| crystal | symmetry | system | method | remark | result |
|---|---|---|---|---|---|
| decomposition of surface-bound MoO2F2 to surface-bound MoOF2 and O on Mo(110) with 10.7 coadsorbed F atoms per nm² | - | surface cell area 1.12 nm² | optB88-vdW//rev-vdW-DF2 | the same calculation in rev-vdW-DF2 missed its lab check on clean surfaces' barriers; the layer rearranges into a higher form than its reference, and a lower one may exist; the layer has a lower arrangement that the search missed; only an estimate, as no saddle converged | barrier height from the adsorbed reactant to the transition state 0.23 eV |
| cubic SiC | F-43m | He interstitial at the Si-core Lomer dislocation, Burgers vector 1/2⟨110⟩, line along ⟨110⟩, glide plane (001), core structure: 5/7 ring, one defect per 12.3 Å of line | r2SCAN | this method missed its lab check in Si; the crystal between the cell's cores is strongly sheared | segregation energy to the dislocation with EF at VBM + 0.34 eV, sign chosen so that positive means attraction 1.51 eV; segregation energy to the dislocation with EF at VBM + 1.66 eV, sign chosen so that positive means attraction 1.51 eV |